[r2SCAN+rVV10] rhombohedral lead europium chloride Pb3EuCl8 in R-3m, rhombohedral: D_calc = 4.88 g/cm^3, formation energy ΔEcp relative to the most competing phases = 96 meV/atom, E_coh per atom = 3.56 eV atom⁻¹, total DOS at the Fermi energy = 0.26 per eV per atom
[r2SCAN meta-GGA] orthorhombic AlSbO4 in Pnc2, orthorhombic: D_calc = 5.84 g/cm^3, formation energy ΔEcp relative to the most competing phases = 34 meV/atom, E_coh per atom = 5.20 eV atom⁻¹
[r2SCAN meta-GGA] orthorhombic hafnium iridium silicide HfIrSi in Pnma, orthorhombic: D_calc = 14.07 g/cm^3, E_coh per atom = 7.21 eV atom⁻¹, total DOS at the Fermi energy = 0.58 per eV per atom
[r2SCAN meta-GGA] löllingite (FeAs2): D_calc = 7.59 g/cm^3, formation energy ΔEcp relative to the most competing phases = -43 meV/atom, E_coh per atom = 3.60 eV atom⁻¹; vs experiment: density = 7.4 g/cm³ (loellingite)
[r2SCAN+rVV10] CsMnF4 in P4/mbm: D_calc = 4.42 g/cm^3, E_coh per atom = 4.35 eV atom⁻¹
[r2SCAN meta-GGA] hexagonal titanium chromium aluminum carbide TiCr2AlC2 in P63/mmc, hexagonal: D_calc = 5.04 g/cm^3, E_coh per atom = 5.51 eV atom⁻¹; vs experiment: density = 5.04 g/cm³ (ceramic)
[r2SCAN meta-GGA] cubic manganese platinum chloride MnPtCl6 in Fm-3m, cubic: D_calc = 3.47 g/cm^3, formation energy ΔEcp relative to the most competing phases = 270 meV/atom, E_coh per atom = 2.85 eV atom⁻¹
[GGA-PBE] TiPdAs in Pnma: D_calc = 8.01 g/cm^3, formation energy ΔEcp relative to the most competing phases = 20 meV/atom, E_coh per atom = 4.71 eV atom⁻¹, total DOS at the Fermi energy = 0.91 per eV per atom
[r2SCAN meta-GGA] monoclinic copper magnesium cobalt oxide Cu3MgCoO6 in C2, monoclinic: D_calc = 5.53 g/cm^3, formation energy ΔEcp relative to the most competing phases = 114 meV/atom, E_coh per atom = 4.36 eV atom⁻¹
[r2SCAN meta-GGA] tetragonal dysprosium indium sulfide DyIn3S6 in I41/amd, tetragonal, non-spin-polarized: D_calc = 4.71 g/cm^3; vs experiment: DyIn3S6 (orthorhombic, Pbam): density = 4.67 g/cm³ (directly measured density)
[GGA-PBEsol] hexagonal V3Fe2Ge3B in P63/mcm, hexagonal: D_calc = 7.69 g/cm^3, total DOS at the Fermi energy = 1.01 per eV per atom
[r2SCAN+rVV10] orthorhombic Cs2ZnSiS4 in Imm2, orthorhombic: D_calc = 3.44 g/cm^3, formation energy ΔEcp relative to the most competing phases = 5 meV/atom, E_coh per atom = 3.80 eV atom⁻¹
[r2SCAN+U+rVV10] orthorhombic chromium tantalum oxide Cr2TaO6 in Pbcn, orthorhombic: D_calc = 6.89 g/cm^3, formation energy ΔEcp relative to the most competing phases = 34 meV/atom, total DOS at the Fermi energy = 0.21 per eV per atom
[GGA-PBE] Sc2TaReC4 in Immm: D_calc = 9.18 g/cm^3, formation energy ΔEcp relative to the most competing phases = 193 meV/atom, E_coh per atom = 7.26 eV atom⁻¹, total DOS at the Fermi energy = 0.27 per eV per atom
[r2SCAN meta-GGA] Ba2Pt4Si in R3m: D_calc = 10.77 g/cm^3, E_coh per atom = 5.43 eV atom⁻¹, total DOS at the Fermi energy = 0.47 per eV per atom
[r2SCAN meta-GGA] orthorhombic lithium mercury vanadium oxide LiHgVO4 in I212121, orthorhombic: D_calc = 5.91 g/cm^3, formation energy ΔEcp relative to the most competing phases = 33 meV/atom, E_coh per atom = 4.48 eV atom⁻¹
[r2SCAN+rVV10] hexagonal cesium titanium chloride CsTiCl3 in P63/mmc, hexagonal: D_calc = 3.52 g/cm^3, formation energy ΔEcp relative to the most competing phases = -49 meV/atom, E_coh per atom = 4.07 eV atom⁻¹
[r2SCAN meta-GGA] Ba2CoRuO6 in C2/m: D_calc = 6.63 g/cm^3, formation energy ΔEcp relative to the most competing phases = -22 meV/atom, E_coh per atom = 5.31 eV atom⁻¹
[r2SCAN+rVV10] rhombohedral Ni5Si2Te8 in R-3m, rhombohedral: D_calc = 7.29 g/cm^3, formation energy ΔEcp relative to the most competing phases = 23 meV/atom, E_coh per atom = 3.87 eV atom⁻¹, total DOS at the Fermi energy = 0.48 per eV per atom
[r2SCAN+U] orthorhombic CoMn(TeO3)2 in Pmc21, orthorhombic: D_calc = 4.99 g/cm^3
[r2SCAN meta-GGA] monoclinic KFe(SO4)2 in C2/m, monoclinic: D_calc = 2.88 g/cm^3, E_coh per atom = 4.54 eV atom⁻¹; vs experiment: density = 2.92 g/cm³ (yavapaiite, calculated from X-ray cell)
[r2SCAN meta-GGA] hexagonal gadolinium palladium antimonide GdPdSb in P63mc, hexagonal: D_calc = 9.32 g/cm^3, formation energy ΔEcp relative to the most competing phases = 43 meV/atom, E_coh per atom = 4.71 eV atom⁻¹, total DOS at the Fermi energy = 0.10 per eV per atom
[GGA-PBE] rhombohedral sodium nickel boride NaNi12B6 in R-3m, rhombohedral: D_calc = 6.81 g/cm^3, formation energy ΔEcp relative to the most competing phases = 16 meV/atom, E_coh per atom = 5.29 eV atom⁻¹, total DOS at the Fermi energy = 0.51 per eV per atom
[r2SCAN+rVV10] orthorhombic Ra-Cd-Bi compound Ra2CdBi2 in Ibam, orthorhombic: D_calc = 7.77 g/cm^3, formation energy ΔEcp relative to the most competing phases = -36 meV/atom, E_coh per atom = 2.81 eV atom⁻¹
[r2SCAN meta-GGA] cubic Mg-Au-Al compound MgAuAl in F-43m, cubic: D_calc = 6.95 g/cm^3, E_coh per atom = 3.36 eV atom⁻¹, total DOS at the Fermi energy = 0.384 per eV per atom
[r2SCAN+rVV10] hexagonal calcium beryllium silicide CaBeSi in P63/mmc, hexagonal: D_calc = 2.26 g/cm^3, E_coh per atom = 4.05 eV atom⁻¹, total DOS at the Fermi energy = 0.212 per eV per atom
[r2SCAN meta-GGA] tetragonal scandium manganese silicide ScMn2Si2 in I4/mmm, tetragonal: D_calc = 4.77 g/cm^3, formation energy ΔEcp relative to the most competing phases = -11 meV/atom, E_coh per atom = 4.54 eV atom⁻¹, total DOS at the Fermi energy = 0.39 per eV per atom
[r2SCAN meta-GGA] rhombohedral Mn-Ni-Al compound Mn3Ni4Al in R-3m, rhombohedral: D_calc = 7.24 g/cm^3, formation energy ΔEcp relative to the most competing phases = 15 meV/atom, E_coh per atom = 4.37 eV atom⁻¹, total DOS at the Fermi energy = 0.70 per eV per atom
[r2SCAN meta-GGA] rhombohedral rubidium tin oxide Rb2Sn2O3 in R-3m, rhombohedral: D_calc = 4.62 g/cm^3, formation energy ΔEcp relative to the most competing phases = -70 meV/atom
[r2SCAN meta-GGA] β-PtAl, non-spin-polarized: D_calc = 12.79 g/cm^3, E_coh per atom = 5.62 eV atom⁻¹, total DOS at the Fermi energy = 0.31 per eV per atom; vs experiment: PtAl (P213): density = 12.8 g/cm³ (X-ray)
[r2SCAN meta-GGA] monoclinic rubidium magnesium hafnium oxide Rb2MgHfO4 in P2/c, monoclinic: D_calc = 6.24 g/cm^3, E_coh per atom = 5.28 eV atom⁻¹
[r2SCAN+U] Sr2FeRuO6 in I4/mmm: D_calc = 5.86 g/cm^3